DFT results

an extra V atom in amorphous Ti35Al15N50, relaxed from the largest voids, mean over sites / PBEsol on r²SCAN geometries (remark: not checked against measurements; a learned potential made the glass) / solution energy (against bulk V): -0.08 eV
single interstitial Co atom in a-ZrSiO4, charge q = +3, EF − E_VBM = Eg/2, mean of the per-cell minimum-energy sites / HSE06 on r²SCAN geometries (remark: not checked against measurements; a learned potential made the glass) / solution energy (against a free Co atom): -2.45 eV
Nb1 Si2 (No. 180), Ni_Si center / RPBE on r²SCAN geometries (remark: not checked against measurements) / solution energy (against bulk Ni and bulk Si): 0.83 eV
W_i in a-Si:H ([H] = 10 at.%), total cell charge 0, mean over cells of the lowest-energy site / HSE06 on r²SCAN geometries (remark: not checked against measurements; a learned potential made the glass) / solution energy (against a free W atom): -7.36 eV